DFT results

(100) monoclinic intermetallic CoAg3Cu2 surface (space group C2/m), slab thickness = 8.2 Å by DFT-PBEsol => density of states within about 0.2 eV of the Fermi level 0.830 states/eV per atom, spin polarisation near the Fermi level -58.32 %, largest spin moment on one atom 1.457 μB